According to PBEsol ΔSCF on r2SCAN+rVV10 geometries, a surface Ge atom (bonded to H and 2 Ge, and to Cl of the adsorbate; 1.6 Å below the adsorbate-free surface's top heavy atom) beside reacted Cl2 (split into Cl (on Ge) and Cl (on Si)) on Si0.5Ge0.5(100) with every Si–Ge dimer saturated by OH (on Si) and H (on Ge), adjacent dimers in a row oppositely oriented (adsorbate coverage of 0.82 per nm²) (remark: one random arrangement of the alloy; a 3p hole stands in for the 3d one; other products may be lower) has an EB(Ge 3d5/2) (adsorbate-free surface E_vac = 0, calibrated to one experimental line) of 34.17 eV and a Ge 3d5/2 binding energy shift relative to the substrate peak of 0.80 eV.
According to LAK on r2SCAN geometries, a Ga atom (bonded to 4 O; 2.91 Å from the defect) at interstitial H (charge -1; as H on metal; nearest metals In at 1.8 Å, Ga at 2.5 Å, Ga at 2.7 Å, Ga at 2.9 Å and Ga at 3.0 Å) in amorphous In-Ga oxide (In:Ga = 1:5) (remark: such values missed their lab check; a learned potential made the glass; usually not the lowest form at this charge) has a C_Q(⁷¹Ga) of 10.8 MHz.